compound  system  functional  remark  areal density of contacts from the film's Hf to the electrode's Ru [per nm²]  shortest length of contacts from the film's Hf to the electrode's Ru [Å]  mean length of contacts from the film's Hf to the electrode's Ru [Å]
a shorted capacitor of monoclinic (P21/c) HfO2 (001) between O-ended RuO2(100) electrodes  8 cation planes thick, clamped to the polar phase's lattice, twofold axis a along the polar phase's long axis, rutile RuO2 strained to fit the film, single domain, at the narrower of its two interfaces  r2SCAN+rVV10  not checked against measurements; an electrode reconstructed; an interface reacted; the film reconstructed here  15.3  2.78  3.38